Computed values

| Formula | Space group | Functional | Result | measured |
|---|---|---|---|---|
| Sn3Si5 | P-43m | PBEsol | stiffness matrix element C44 51.95 GPa | - |
| face-centered cubic platinum | - | PBEsol | stiffness matrix element C44 80.26 GPa | C44 = 76.5 GPa (fcc) |
| rutile-type tungsten dioxide | - | PET-MAD-S 1.6 (machine-learned potential) | stiffness matrix element C44 156.6 GPa; Voigt-Reuss-Hill Poisson ratio ν_VRH 0.267 | - |
| zinc silicon nitride | R3m, No. 160 | MACE-MPA-0+D3(BJ) (machine-learned potential) | stiffness matrix element C44 68.67 GPa | - |
| CuNiCo₁₀ | P3m1, No. 156 | EAM (force field) | stiffness matrix element C44 61.23 GPa; Voigt-Reuss-Hill Poisson ratio ν_VRH 0.334; polycrystalline longitudinal elastic wave velocity v_l 5.502 km s⁻¹; transverse acoustic velocity v_T in polycrystalline form 2.748 km s⁻¹; elastic-constant Debye temperature T_D 410.6 K | - |
| PtNiCo₂ | I4/mmm, No. 139 | SevenNet-0 (machine-learned potential) | stiffness matrix element C44 77.40 GPa; Voigt-Reuss-Hill Poisson ratio ν_VRH 0.378; polycrystalline longitudinal elastic wave velocity v_l 4.632 km s⁻¹; transverse acoustic velocity v_T in polycrystalline form 2.048 km s⁻¹; elastic-constant Debye temperature T_D 299.1 K | - |
| Li3Ca3CdPb | R-3m | MACE-MPA-0 (machine-learned potential) | stiffness matrix element C44 7.84 GPa; Voigt-Reuss-Hill Poisson ratio ν_VRH 0.311; polycrystalline longitudinal elastic wave velocity v_l 3.195 km s⁻¹; transverse acoustic velocity v_T in polycrystalline form 1.674 km s⁻¹; elastic-constant Debye temperature T_D 183.5 K | - |
| SnSi₅ | P3m1, No. 156 | PBEsol | stiffness matrix element C44 43.72 GPa; Voigt-Reuss-Hill Poisson ratio ν_VRH 0.254; empirically estimated Vickers hardness 7.010 GPa; polycrystalline longitudinal elastic wave velocity v_l 6.602 km s⁻¹; transverse acoustic velocity v_T in polycrystalline form 3.789 km s⁻¹; elastic-constant Debye temperature T_D 446.0 K | - |
| AlInP₂ | P3m1, No. 156 | GFN1-xTB (tight binding) | stiffness matrix element C44 22.49 GPa | - |
| HgCd₂Te₃ | P3m1, No. 156 | Stillinger-Weber (force field) | stiffness matrix element C44 16.25 GPa; Voigt-Reuss-Hill Poisson ratio ν_VRH 0.315; polycrystalline longitudinal elastic wave velocity v_l 3.174 km s⁻¹; transverse acoustic velocity v_T in polycrystalline form 1.650 km s⁻¹; elastic-constant Debye temperature T_D 169.9 K | - |
| Ga₄InAs₅ | I4̄, No. 82 | GFN1-xTB (tight binding) | stiffness matrix element C44 34.00 GPa; Voigt-Reuss-Hill Poisson ratio ν_VRH 0.304; empirically estimated Vickers hardness 4.071 GPa; polycrystalline longitudinal elastic wave velocity v_l 4.263 km s⁻¹; transverse acoustic velocity v_T in polycrystalline form 2.261 km s⁻¹; elastic-constant Debye temperature T_D 260.1 K | - |
| MoZrN₂ | P3̄m1, No. 164 | PET-OMat-S (machine-learned potential) | stiffness matrix element C44 183.6 GPa | - |